Simulation summary

At the RPBE//rev-vdW-DF2 level, the reaction SiH2Cl2* → SiH2Cl* + Cl* on Ru/Si-terminated CsCl-type RuSi(110) precovered with 14.4 Si per nm² (0.97 nm² cell) shows an energy of the transition state relative to the gas-phase reactant of 1.42 eV.

At the PBE0-D3(BJ)//ωB97X-D3(BJ) level, the gas-phase insertion Ni(tmeda)Cl2 + SiF2 → Ni(SiClF2)(tmeda)Cl (tmeda: tetramethylethylenediamine) (remark: the same calculation in ωB97M-V missed its lab check on activation energies; spin-contaminated) shows an activation enthalpy at 298 K (from separated reactants, singlet path) of 13.1 kJ/mol.

According to ωB97M-V//ωB97X-D3(BJ), the gas-phase ligand exchange PtH2(MeCp)(CH3) + SiH4 → PtH3(MeCp) + SiH3CH3 (remark: not checked against measurements) has a reaction enthalpy at 298 K of -65.8 kJ/mol, a Gibbs energy of reaction at 100 °C and 1 bar of -72.5 kJ/mol, a Gibbs energy of reaction at 200 °C and 1 bar of -74.7 kJ/mol, a Gibbs energy of reaction at 300 °C and 1 bar of -77.0 kJ/mol and a Gibbs energy of reaction at 400 °C and 1 bar of -79.3 kJ/mol.

At the transition-state theory on HSE06-D3(BJ)//r²SCAN+rVV10 level, the reaction Si-O-H* + GaMe3 → Si-O-GaMe2* + CH4 (next cycle's ligand exchange; following O-H* + SiCl4 → O-SiCl3* + HCl and then O-SiCl3* + H2O → O-SiCl2(OH)* + HCl and then O-SiCl2(OH)* + H2O → O-SiCl(OH)2* + HCl and then O-SiCl(OH)2* + H2O → O-Si(OH)3* + HCl; the grafted Si is bonded to one O of the surface) on hydroxylated α-cristobalite SiO2(101) (single silanols, 4.9 OH/nm²) (simulation box cross-sectional area: 1.63 nm2) (remark: r2SCAN+rVV10 missed its lab check on barriers) shows a log10 of the rate constant of crossing the barrier in s⁻¹ (from the adsorbed state, 300 °C) of 6.8 and a log10 of the rate constant of crossing the barrier in s⁻¹ (from the adsorbed state, 400 °C) of 7.7.

According to HSE06 ΔSCF on r²SCAN+rVV10 geometries, a Cl atom (bonded to Al of the surface; one of 2 alike) of reacted WOCl4 (split into Cl2OW (on Al and O) and 2 × Cl (on Al)) on clean α-Al2O3(0001) surface (coverage 0.73 × 10¹⁴ cm⁻²) (remark: not checked against measurements; other products may be lower) has a core-level Cl 2p3/2 binding-energy shift (relative to Cl bonded to W in gaseous WOCl4) of -3.10 eV.

According to HSE06 ΔSCF on r²SCAN+rVV10 geometries, a C atom (in C4H12N2Zr; bonded to 3 H and N; one of 4 alike) of the adsorbed product of the step O-H* + O-Zr(NMe2)3* → (O)2Zr(NMe2)2* + HNMe2 (earlier: Zr(NMe2)4 binds at O-H and loses NMe2 as HNMe2) on a-InGaZnO4 (6.9 OH/nm²) (coverage 0.86 × 10¹⁴ cm⁻²) (remark: not checked against measurements; one small patch, and a learned potential made the glass; the surface is metastable, as it has a lower form; the product may have lower forms) has a core-level C 1s binding-energy shift (relative to C bonded to 3 H and N in gaseous Zr(NMe2)4, a mean over 8 such atoms) of -0.79 eV.

According to HSE06 on r²SCAN geometries, an In atom (neighbours O at 2.08, 2.11, 2.13, 2.31 and 2.41 Å; H at 1.94 Å; nearest metal In at 3.12 Å; 1.94 Å from the defect) at an O vacancy holding two H (charge +2; as one H on metal and a hydroxyl; the missing O was bonded to 3 In and 1 Ga; nearest metals In at 2.1 Å, In at 2.2 Å, Ga at 2.4 Å, In at 2.4 Å and Ga at 3.7 Å) in amorphous indium gallium zinc oxide with an atomic ratio of In:Ga:Zn = 3:2:1 (remark: such values missed their lab check, which had only other elements; a learned potential made the glass) has a quadrupole coupling C_Q of ¹¹⁵In of 353 MHz and a field-gradient asymmetry η of 0.35.

At the r²SCAN+rVV10 level, a C atom (in C6H15InN; bonded to 2 H, C and In) of the adsorbed product of the step O-H* + InMe2(dmp) → O-InMe(dmp)* + CH4 (dmp = 3-dimethylaminopropyl) on hydroxylated wurtzite ZnO(0001) (5.6 bridging OH/nm²) (coverage 0.92 × 10¹⁴ cm⁻²) (remark: the slab has an unscreened polarization field; the product may have lower forms) shows a shortest bond length C-H of 1.09 Å, a longest bond length C-H of 1.10 Å, a bond length C-C of 1.53 Å, a bond length C-In of 2.19 Å and a height above the adsorbate-free surface's top heavy atom of 2.0 Å.

According to B3LYP-D4/C-PCM with no outer waters, the [Ge(C6H4NO2)(OH)5]²⁻ dianion in the aqueous phase (octahedral, singlet, ligand bound by 1 carboxyl O; ligand, in any protonation state: picolinate) has a O-H bond length of the most positive H of 0.968 Å, a zero-point energy of 418.1 kJ/mol and a coordination number of Ge of 6.

At the PBEsol level, the antipolar Pbca phase of ZrO2 with Si and Ti substituted on 3.12% and 3.12% of the cation sites, respectively (cell and ions relaxed to zero stress, single Zr30SiTiO64 SQS cell) (remark: not checked against measurements; the polar phase is strongly distorted) shows an energy relative to the polar Pca21 phase of 1.7 meV per formula unit.

At the r²SCAN+rVV10 level, an antiparallel bilayer of CdI2-type PbCl2 in AbC CbA stacking (stacking sequence read from the bottom up, capital letters denote anions) (remark: not checked against measurements) shows an energy relative to AbC AcB stacking of 93.48 meV per unit cell and an interlayer spacing between the facing atomic planes of 3.690 Å.

At the HSE06 on r²SCAN geometries level, a Ga atom (bonded to 5 O; 3.79 Å from the defect) at interstitial H (charge +1; as a hydroxyl; nearest metals Ga at 2.4 Å, Zn at 2.6 Å, Ga at 2.6 Å, Zn at 3.1 Å and Ga at 3.1 Å) in amorphous Ga-Zn oxide (Ga:Zn = 5:1) (remark: such values missed their lab check; a learned potential made the glass; includes a lasting rearrangement of the glass) shows a quadrupole coupling C_Q of ⁷¹Ga of 7.1 MHz.